formula, case, functional, remark, result
an O vacancy in amorphous Ga-Zn oxide (Ga:Zn = 1:2), 156-atom sample no. 1, HISS + transition-state theory with r2SCAN prefactors, a learned potential made the glass; not checked against measurements, "activation energy of the defect diffusion coefficient, charge +2, 100–400 °C 1.65 eV; log D0 (base 10, D0 in cm²/s) from the Arrhenius relation D = D0 exp(-Ea/kT), q = +2, 100 to 400 °C -0.7"
"V_O defect in amorphous Ga-Zn oxide, Ga/Zn = 2/1", sample mean, HSE06 + transition-state theory with r2SCAN prefactors, a learned potential made the glass; not checked against measurements, "activation energy of the defect diffusion coefficient, charge +2, 100–400 °C 1.56 eV"
interstitial H in amorphous In-Ga-Zn oxide (In:Ga:Zn = 1:1:4), 156-atom sample no. 5, HSE06 (relaxed in HSE06) + transition-state theory with r2SCAN prefactors, "a learned potential made the glass; the activation energy is too high, to judge by measurements", "activation energy of the defect diffusion coefficient, charge +1, 100–400 °C 1.35 eV; log D0 (base 10, D0 in cm²/s) from the Arrhenius relation D = D0 exp(-Ea/kT), q = +1, 100 to 400 °C -0.4"
O-vacancy defect in a-In-Ga-Zn-O of metal composition In:Ga:Zn = 1:1:2 (atomic), "N = 162 atoms, sample 5", HSE06 + transition-state theory with r2SCAN prefactors, a learned potential made the glass; not checked against measurements, "activation energy of the defect diffusion coefficient, charge +2, 100–400 °C 1.24 eV; log D0 (base 10, D0 in cm²/s) from the Arrhenius relation D = D0 exp(-Ea/kT), q = +2, 100 to 400 °C -1.7"
"V_O defect in amorphous In-Ga oxide, In/Ga = 1/2", "N = 180 atoms, sample 4", DD-PBE0 + transition-state theory with r2SCAN prefactors, a learned potential made the glass; not checked against measurements; corrected for the glass's own relaxation, "activation energy of the defect diffusion coefficient, charge +2, 100–400 °C 1.32 eV; log D0 (base 10, D0 in cm²/s) from the Arrhenius relation D = D0 exp(-Ea/kT), q = +2, 100 to 400 °C -1.2"
interstitial H in non-crystalline In-Zn oxide of metal ratio In:Zn = 1:2, "N = 156 atoms, sample 4", HSE06 + transition-state theory with r2SCAN prefactors, "a learned potential made the glass; the activation energy is too high, to judge by measurements", "activation energy of the defect diffusion coefficient, charge +1, 100–400 °C 1.12 eV; log D0 (base 10, D0 in cm²/s) from the Arrhenius relation D = D0 exp(-Ea/kT), q = +1, 100 to 400 °C -1.5"
H interstitial in 5:1:6 (In:Ga:Zn) amorphous In-Ga-Zn oxide, "N = 162 atoms, sample 5", HSE06 (relaxed in HSE06) + transition-state theory with r2SCAN prefactors, "a learned potential made the glass; the activation energy is too high, to judge by measurements", "activation energy of the defect diffusion coefficient, charge +1, 100–400 °C 1.05 eV; log D0 (base 10, D0 in cm²/s) from the Arrhenius relation D = D0 exp(-Ea/kT), q = +1, 100 to 400 °C -1.5"
interstitial H in amorphous InGaZnO4 of low density (4.75 g/cm³), 168-atom sample no. 4, DD-PBE0 + transition-state theory with r2SCAN prefactors, "a learned potential made the glass; the activation energy is too high, to judge by measurements", "activation energy of the defect diffusion coefficient, charge +1, 100–400 °C 1.45 eV; log D0 (base 10, D0 in cm²/s) from the Arrhenius relation D = D0 exp(-Ea/kT), q = +1, 100 to 400 °C -1.4"